{"formula": "CMgOTa", "sg": "P4/nmm", "xc": "r2SCAN+rVV10", "magnetic moment [μB/atom]": 0.0}
{"formula": "Au3CsS2", "sg": "P-3m1", "xc": "r²SCAN", "magnetic moment [μB/atom]": 0.0}
{"formula": "Be2PdS3", "sg": "Imm2", "xc": "r²SCAN", "magnetic moment [μB/atom]": 0.0}
{"formula": "I6Ir2Li3Y4", "sg": "Pm", "xc": "r2SCAN+rVV10", "magnetic moment [μB/atom]": 0.0}
{"formula": "Zn6SnO8", "sg": "Fm-3m", "xc": "r²SCAN", "magnetic moment [μB/atom]": 0.0}
{"formula": "Be2ISb", "sg": "I-42d", "xc": "r2SCAN+rVV10", "magnetic moment [μB/atom]": 0.0}
{"formula": "PbLa2Mo4O16", "sg": "C2", "xc": "r²SCAN", "magnetic moment [μB/atom]": 0.0}
{"formula": "B3K6N9O6", "sg": "R32", "xc": "r²SCAN", "magnetic moment [μB/atom]": 0.0}
{"formula": "HfGeO4", "sg": "I41/a", "xc": "HSE", "magnetic moment [μB/atom]": 0.0}
{"formula": "B4Ti3Zn", "sg": "Pmmm", "xc": "r²SCAN", "magnetic moment [μB/atom]": 0.0}
{"formula": "Te3Zr", "sg": "P2_1/m", "xc": "r²SCAN", "magnetic moment [μB/atom]": 0.0}
{"formula": "ZnBeCl4", "sg": "I-4", "xc": "r²SCAN", "magnetic moment [μB/atom]": 0.0}
{"formula": "Ca2In3Mg", "sg": "P3m1", "xc": "GGA-PBEsol", "magnetic moment [μB/atom]": 0.0}
{"formula": "InMg3Sb3", "sg": "C222_1", "xc": "r²SCAN", "magnetic moment [μB/atom]": 0.0}
{"formula": "BrGaSe", "sg": "P3m1", "xc": "HSE06+D3", "magnetic moment [μB/atom]": 0.0}
{"formula": "LiP2ScZn", "sg": "P3m1", "xc": "r²SCAN", "magnetic moment [μB/atom]": 0.0}